DFT results

Task: estimate the HSE06 on r2SCAN geometries result for an O atom (bonded to 2 In and 1 Ga; 3.75 Å from the defect) at an O vacancy holding two H (charge 0; as two H on metals; the missing O was bonded to 2 In and 1 Ga; nearest metals Ga at 1.9 Å, In at 2.0 Å, In at 2.1 Å, In at 3.4 Å and In at 3.8 Å) in amorphous In-Ga oxide (In:Ga = 2:1) (remark: such values missed their lab check; a learned potential made the glass; the structure isn't a minimum in HSE06; includes a lasting rearrangement of the glass).
Answer: C_Q(¹⁷O) 4.65 MHz

Q: What does LAK on r2SCAN geometries give for an O atom (bonded to 2 Ga and 1 Zn; 1.62 Å from the defect) at interstitial H (charge +1; as a hydroxyl; nearest metals Ga at 2.4 Å, Ga at 2.4 Å, Ga at 2.6 Å, Zn at 2.7 Å and Zn at 3.1 Å) in a-GaZnO (Ga:Zn = 5:1) (remark: such values missed their lab check; a learned potential made the glass)?
A: The C_Q(¹⁷O) is 3.14 MHz.

Task: estimate the HSE06 on r2SCAN geometries result for an O atom (bonded to 2 In and 1 Ga at 1.83 to 2.15 Å) in amorphous phase of In-Ga-Zn-O with 1:3:2 cation stoichiometry (quenched structure 6, no defects) (remark: such values missed their lab check; a learned potential made the glass).
Answer: C_Q(¹⁷O) 6.74 MHz

Q: What does LAK on r2SCAN geometries give for an O atom (bonded to 1 In, 1 Ga and 2 Zn; 3.29 Å from the defect) at an O vacancy with one H 3.7 Å away (charge -1; as H on metal; the missing O was bonded to 1 In, 1 Ga and 2 Zn; the metals nearest to the vacant site are Ga at 1.2 Å, Ga at 1.7 Å, Ga at 2.8 Å, Zn at 3.0 Å and In at 3.3 Å) in amorphous InGaZnO4 (cooled at 3 K/ps) (remark: such values missed their lab check; a learned potential made the glass; it may ionize in a larger cell; metals trap two of the electrons, and in HSE06 such forms are almost never as stable as charge +1; the sign means little, as η is near 1)?
A: The C_Q(¹⁷O) is 3.04 MHz.

Q: What does HSE06 on r2SCAN geometries give for an O atom (bonded to 2 In and 3 Zn; to 2 In and 4 Zn without the defect; 2.41 Å from the defect) at an O vacancy (charge +2; the missing O was bonded to 2 In and 2 Zn; nearest metals Zn at 2.1 Å, In at 2.2 Å, In at 2.3 Å, Zn at 2.4 Å and Zn at 3.2 Å) in amorphous phase of In-Ga-Zn-O with 5:1:6 cation stoichiometry (remark: such values missed their lab check; a learned potential made the glass)?
A: The C_Q(¹⁷O) is -3.06 MHz.

Q: What does DFT (r2SCAN) give for an O atom (bonded to 2 In and 2 Zn at 1.98 to 2.40 Å) in a-InZnO (In:Zn = 1:5) (quenched structure 6, no defects) (remark: such values missed their lab check; a learned potential made the glass)?
A: The C_Q(¹⁷O) is 2.83 MHz and the asymmetry ηQ of the quadrupole coupling tensor is 0.53.

Q: What does LAK on r2SCAN geometries give for an O atom (bonded to 2 In and 2 Zn; 3.43 Å from the defect) at interstitial H (charge -1; as H on metal; nearest metals Zn at 1.7 Å, Zn at 1.7 Å, Zn at 2.1 Å, In at 3.4 Å and Zn at 3.5 Å) in amorphous In-Zn oxide (In:Zn = 1:1) (remark: such values missed their lab check; a learned potential made the glass; usually not the lowest form at this charge; includes a lasting rearrangement of the glass)?
A: The C_Q(¹⁷O) is -2.43 MHz.

Task: estimate the HSE06 on r2SCAN geometries result for an O atom (bonded to 4 Zn at 1.94 to 2.01 Å) in a-GaZnO (Ga:Zn = 1:5) (quenched structure 6, no defects) (remark: such values missed their lab check; a learned potential made the glass).
Answer: C_Q(¹⁷O) -1.98 MHz

Task: estimate the HSE06 on r2SCAN geometries result for an O atom (bonded to 2 Ga and 1 Zn; 2.89 Å from the defect) at an O vacancy holding one H (charge +1; as H on metal; the missing O was bonded to 2 Ga and 2 Zn; nearest metals Ga at 2.2 Å, Zn at 2.4 Å, Ga at 2.4 Å, Zn at 2.6 Å and Ga at 3.5 Å) in a-GaZnO (Ga:Zn = 2:1) (remark: such values missed their lab check; a learned potential made the glass).
Answer: C_Q(¹⁷O) 4.32 MHz

Task: estimate the LAK on r2SCAN geometries result for an O atom (bonded to 1 In and 2 Ga; 3.31 Å from the defect) at an O vacancy (charge +2; the missing O was bonded to 1 In and 2 Ga; nearest metals In at 2.1 Å, Ga at 2.2 Å, Ga at 2.4 Å, Ga at 3.0 Å and Ga at 3.7 Å) in a-InGaO (In:Ga = 1:2) (remark: such values missed their lab check; a learned potential made the glass; includes a lasting rearrangement of the glass).
Answer: C_Q(¹⁷O) 4.31 MHz

Q: What does DFT (r2SCAN) give for an O atom (bonded to 3 In and 1 Zn at 2.00 to 2.42 Å) in a-InZnO (In:Zn = 5:1) (quenched structure 7, no defects) (remark: such values missed their lab check; a learned potential made the glass)?
A: The C_Q(¹⁷O) is -3.49 MHz and the asymmetry ηQ of the quadrupole coupling tensor is 0.83.

Task: estimate the DFT (r2SCAN) result for an O atom (bonded to 4 Ga; 3.67 Å from the defect) at interstitial H (charge -1; as a hydroxyl; nearest metals Zn at 2.3 Å, Ga at 2.3 Å, In at 2.5 Å, Ga at 2.8 Å and Ga at 3.0 Å) in amorphous In-Ga-Zn oxide (In:Ga:Zn = 1:4:1) (remark: such values missed their lab check; a learned potential made the glass; metals trap two of the electrons, and in HSE06 such forms are almost never as stable as charge +1).
Answer: C_Q(¹⁷O) 2.03 MHz and asymmetry ηQ of the quadrupole coupling tensor 0.61

Q: What does HSE06 on r2SCAN geometries give for an O atom (bonded to 1 In and 2 Ga at 1.82 to 2.39 Å) in a-InGaO (In:Ga = 1:5) (quenched structure 5, no defects) (remark: such values missed their lab check; a learned potential made the glass)?
A: The C_Q(¹⁷O) is 5.28 MHz.

Task: estimate the DFT (r2SCAN) result for an O atom (bonded to 1 In, 1 Ga and 1 Zn; 3.61 Å from the defect) at an O vacancy holding two H (charge 0; as two H on metals; the missing O was bonded to 2 In and 1 Ga; nearest metals In at 1.8 Å, Ga at 2.0 Å, In at 2.9 Å, Zn at 3.1 Å and In at 3.3 Å) in amorphous phase of In-Ga-Zn-O with 3:1:1 cation stoichiometry (remark: such values missed their lab check; a learned potential made the glass; includes a lasting rearrangement of the glass).
Answer: C_Q(¹⁷O) 5.26 MHz and asymmetry ηQ of the quadrupole coupling tensor 0.82

Q: What does HSE06 on r2SCAN geometries give for an O atom (neighbours Ga at 1.86 Å (which has 4 O), In at 2.18 Å (5 O), In at 2.41 Å (5 O), In at 2.42 Å (6 O); 2.45 Å from the defect) at interstitial H (charge -1; as H on metal; nearest metals In at 1.9 Å, In at 2.1 Å, Ga at 2.3 Å, Ga at 2.6 Å and In at 2.8 Å) in amorphous phase of In-Ga-Zn-O with 10:1:1 cation stoichiometry (remark: such values missed their lab check; a learned potential made the glass; usually not the lowest form at this charge)?
A: The C_Q(¹⁷O) is 3.81 MHz and the asymmetry ηQ of the quadrupole coupling tensor is 0.62.

Task: estimate the LAK on r2SCAN geometries result for an O atom (bonded to 3 Ga; to 3 Ga and 1 Zn without the defect; 2.21 Å from the defect) at an O vacancy (charge +2; the missing O was bonded to 3 In and 1 Ga; nearest metals In at 2.4 Å, In at 2.4 Å, In at 2.5 Å, Ga at 2.6 Å and Ga at 2.6 Å) in amorphous phase of In-Ga-Zn-O with 2:3:1 cation stoichiometry (remark: such values missed their lab check; a learned potential made the glass; includes a lasting rearrangement of the glass).
Answer: C_Q(¹⁷O) 4.99 MHz

Q: What does DFT (r2SCAN) give for an O atom (bonded to 1 In, 1 Ga and 2 Zn; 2.72 Å from the defect) at an O vacancy holding one H (charge -1; as H on metal; the missing O was bonded to 1 In, 1 Ga and 1 Zn; nearest metals Ga at 1.5 Å, Zn at 1.9 Å, In at 2.0 Å, Zn at 3.4 Å and Zn at 3.7 Å) in amorphous phase of In-Ga-Zn-O with 2:1:2 cation stoichiometry (remark: such values missed their lab check; a learned potential made the glass; it may ionize in a larger cell; metals trap two of the electrons, and in HSE06 such forms are almost never as stable as charge +1)?
A: The C_Q(¹⁷O) is -2.56 MHz and the asymmetry ηQ of the quadrupole coupling tensor is 0.51.

Q: What does HSE06 on r2SCAN geometries give for an O atom (bonded to 4 Zn; 2.53 Å from the defect) at interstitial H (charge +1; as a hydroxyl; nearest metals Zn at 2.4 Å, Zn at 2.4 Å, Zn at 2.4 Å, Ga at 2.6 Å and Zn at 2.8 Å) in a-GaZnO (Ga:Zn = 1:2) (remark: such values missed their lab check; a learned potential made the glass; includes a lasting rearrangement of the glass)?
A: The C_Q(¹⁷O) is -1.35 MHz.

Task: estimate the DFT (r2SCAN) result for an O atom (bonded to 2 In, 1 Ga and 1 Zn at 1.87 to 2.21 Å) in amorphous phase of In-Ga-Zn-O with 3:2:1 cation stoichiometry (quenched structure 3, no defects) (remark: such values missed their lab check; a learned potential made the glass; the sign means little, as η is near 1).
Answer: C_Q(¹⁷O) -2.83 MHz and asymmetry ηQ of the quadrupole coupling tensor 0.98

Task: estimate the DFT (r2SCAN) result for an O atom (bonded to 4 Zn at 1.96 to 2.08 Å) in a-InZnO (In:Zn = 1:3) (quenched structure 6, no defects) (remark: such values missed their lab check; a learned potential made the glass).
Answer: C_Q(¹⁷O) 1.93 MHz and asymmetry ηQ of the quadrupole coupling tensor 0.69

Task: estimate the DFT (r2SCAN) result for an O atom (bonded to 3 Ga at 1.90 to 2.12 Å) in glassy Ga₂O₃ (quenched structure 7, no defects) (remark: such values missed their lab check; a learned potential made the glass).
Answer: C_Q(¹⁷O) 5.25 MHz and asymmetry ηQ of the quadrupole coupling tensor 0.63

Q: What does HSE06 on r2SCAN geometries give for an O atom (bonded to 2 Ga and 1 Zn at 1.83 to 1.90 Å) in a-GaZnO (Ga:Zn = 1:1) (quenched structure 4, no defects) (remark: such values missed their lab check; a learned potential made the glass)?
A: The C_Q(¹⁷O) is 5.23 MHz.

Task: estimate the HSE06 on r2SCAN geometries result for an O atom (bonded to 3 In; 2.62 Å from the defect) at interstitial H (charge +1; as a hydroxyl; nearest metals Zn at 2.4 Å, In at 2.8 Å, In at 2.8 Å, In at 2.9 Å and In at 3.2 Å) in a-InZnO (In:Zn = 2:1) (remark: such values missed their lab check; a learned potential made the glass).
Answer: C_Q(¹⁷O) 4.35 MHz

Q: What does HSE06 on r2SCAN geometries give for an O atom (bonded to 2 In, 1 Ga and 1 Zn; 2.64 Å from the defect) at an O vacancy (charge +2; the missing O was bonded to 2 In and 1 Ga; nearest metals Ga at 2.4 Å, In at 2.4 Å, In at 2.4 Å, Zn at 3.0 Å and In at 3.6 Å) in amorphous phase of In-Ga-Zn-O with 1:2:1 cation stoichiometry (remark: such values missed their lab check; a learned potential made the glass)?
A: The C_Q(¹⁷O) is -4.29 MHz.

Q: What does DFT (r2SCAN) give for an O atom (bonded to 4 In; 3.97 Å from the defect) at an O vacancy (charge +2; the missing O was bonded to 3 In; nearest metals In at 2.2 Å, In at 2.4 Å, In at 2.6 Å, In at 3.0 Å and In at 3.4 Å) in amorphous In2O3 (remark: such values missed their lab check; a learned potential made the glass)?
A: The C_Q(¹⁷O) is 2.01 MHz and the asymmetry ηQ of the quadrupole coupling tensor is 0.61.

Task: estimate the DFT (r2SCAN) result for an O atom (bonded to 1 Ga and 2 Zn; 3.03 Å from the defect) at an O vacancy with one H 4.2 Å away (charge -1; as H on metal; the missing O was bonded to 1 Ga and 3 Zn; the metals nearest to the vacant site are Zn at 1.4 Å, Zn at 1.4 Å, Zn at 1.6 Å, Zn at 3.4 Å and Zn at 3.4 Å) in amorphous phase of In-Ga-Zn-O with 1:3:6 cation stoichiometry (remark: such values missed their lab check; a learned potential made the glass; metals trap two of the electrons, and in HSE06 such forms are almost never as stable as charge +1).
Answer: C_Q(¹⁷O) 5.33 MHz and asymmetry ηQ of the quadrupole coupling tensor 0.26